Calculated properties

* rhombohedral MgInTe2 in R-3m: r²SCAN+rVV10 states at the Fermi level 0.25 per eV per atom